Computed values

When a neutral Mn antisite on the Ni site (Mn(Ni)) in double perovskite Bi2MnNiO6 [P2_1/c] (40-atom simulation cell) is calculated with HISS, the computed electronic gap between occupied and empty levels is 0.855 eV, the net μ_spin per cell is 23 μ_B and the largest local magnetic moment (spin contribution) is 4.156 μ_B.
When V substituting for Bi in Bi4Si3O12 [I-43d] (1 in 8) is calculated with HSE, the computed electronic gap between occupied and empty levels is 3.256 eV, the net μ_spin per cell is 2 μ_B and the largest local magnetic moment (spin contribution) is 1.862 μ_B.
When the neutral Te vacancy (V(Te)) (site 2 of 5) in Bi2Sb4Se4Te5 [P1] (30-atom simulation cell) is calculated with N12, the computed electronic gap between occupied and empty levels is 0.078 eV.
When the neutral O vacancy (V(O)) in K2H2MnOF5 [P2_1/m] (44-atom simulation cell) is calculated with revPBE0 (remark: not the ground state), the computed electronic gap between occupied and empty levels is 3.987 eV, the net μ_spin per cell is 16 μ_B and the largest local magnetic moment (spin contribution) is 3.471 μ_B.
When a neutral Sn-on-As antisite in CuSnAsS4 [Imma] (28-atom cell) is calculated with GGA-PBEsol, the computed electronic gap between occupied and empty levels is 0.000 eV.
We ran WC on In substituting for Si in Si2GeSn [Fmm2] (1 in 16) and found that its computed electronic gap between occupied and empty levels is 0.000 eV.
We ran SOGGA on Ga3As2Sb [P-4m2] and found that its computed electronic gap between occupied and empty levels is 0.072 eV.
When the neutral Si vacancy (V(Si)) (next to 3 C and 1 Ge) in Ge5Si5C2 [P3m1] (36-atom simulation cell) is calculated with HSE, the computed electronic gap between occupied and empty levels is 0.000 eV.
We ran HISS on a neutral S vacancy in a sheet of NiTeS (36-atom cell) and found that its computed electronic gap between occupied and empty levels is 0.187 eV.
We ran SCAN+rVV10 on a Br substitutional on Te (Br(Te)) (site 1 of 2) in Sb4Te2Se [C2/m] (1 of 12 replaced) and found that its computed electronic gap between occupied and empty levels is 0.000 eV.
We ran HSE on Na2LiTlCl6 [R3] and found that its computed electronic gap between occupied and empty levels is 3.818 eV.
When a Pb substitutional on Sn (Pb(Sn)) in Ag2HgSnSTe3 [Cm] (1 of 4 replaced) is calculated with HSE03, the computed electronic gap between occupied and empty levels is 0.118 eV.
When a Sb substitutional on Ge (Sb(Ge)) in orthorhombic copper germanate (x_Sb = 12.5%) is calculated with r²SCAN50 (remark: not the ground state), the computed electronic gap between occupied and empty levels is 3.494 eV, the net μ_spin per cell is 7 μ_B and the largest local magnetic moment (spin contribution) is 0.870 μ_B.
When N substituting for O (site 2 of 2) in Gd3YO6 [R-3] (4.17% N) is calculated with DD-r²SCANH, the computed electronic gap between occupied and empty levels is 3.453 eV, the net μ_spin per cell is 85 μ_B and the largest local magnetic moment (spin contribution) is 6.971 μ_B.
We ran r²SCAN on In3GaAs3Sb [R3m] and found that its computed electronic gap between occupied and empty levels is 0.037 eV.
We ran HSE on a neutral As antisite on the In site (As(In)) (site 3 of 5) in In5AlN5As [P3m1] (36-atom simulation cell) and found that its computed electronic gap between occupied and empty levels is 0.000 eV.
We ran PBEsol0 on CdFeC2O6 [R-3] and found that its computed electronic gap between occupied and empty levels is 3.879 eV and its largest local magnetic moment (spin contribution) is 3.702 μ_B.
When a Ge substitutional on Sb (Ge(Sb)) (site 1 of 2) in In4P3Sb [P1] (1 of 4 replaced) is calculated with GGA-PBEsol, the computed electronic gap between occupied and empty levels is 0.000 eV.
We ran DD-r²SCANH on Se substituting for Br (6-fold site) in CsLi2BaBr5 [P4/mmm] (1 in 20) and found that its computed electronic gap between occupied and empty levels is 3.354 eV, its net μ_spin per cell is 1 μ_B and its largest local magnetic moment (spin contribution) is 0.524 μ_B.
When an Er substitutional on Lu (Er(Lu)) (site 1 of 4) in Sr3Lu4O9 [R3] (1 of 8 replaced) is calculated with DD-PBE0, the computed electronic gap between occupied and empty levels is 5.908 eV, the net μ_spin per cell is 3 μ_B and the largest local magnetic moment (spin contribution) is 2.958 μ_B.
When As substituting for Te (site 1 of 6) in Sc2Te3 [P-1] (1 in 24) is calculated with HSE, the computed electronic gap between occupied and empty levels is 0.000 eV.
When a neutral P antisite on the Zn site (P(Zn)) in Ca2AgZn2P3 [P6_3/mmc] (48-atom simulation cell) is calculated with optPBE-vdW, the computed electronic gap between occupied and empty levels is 0.000 eV.
We ran r²SCAN+rVV10 on the neutral Se vacancy (V(Se)) in W2MoSe2Te4 [P-6m2] (36-atom simulation cell) (remark: doubtful: the moment doesn't fit the electron count, so bands are partly filled on this k-mesh) and found that its computed electronic gap between occupied and empty levels is 0.000 eV.
When Nb substituting for Ti (site 1 of 3) in Li4Ti5O12 [C2/c] (1 in 10) is calculated with HSE, the computed electronic gap between occupied and empty levels is 0.000 eV.